DFT results

1. 3C-SiC crystal (F-43m) with 1.5×10²¹ tin atoms per cubic centimeter incorporated on 3.12% of its carbon sites, periodic array of neutral dopants, at the undoped r2SCAN lattice, no spin-orbit coupling: HSE06 on r2SCAN geometries (remark: not checked against measurements; the valence band edge is ill-defined) calculated mean energy of the second-lowest Sn p level in the gap (above the valence band edge) 0.950 eV, calculated bottom of the second-lowest Sn p level in the gap (above the valence band edge) 0.950 eV, calculated top of the second-lowest Sn p level in the gap (above the valence band edge) 0.950 eV, filling of the second-lowest Sn p level in the gap 100 %, share on Sn of the second-lowest Sn p level in the gap 32 %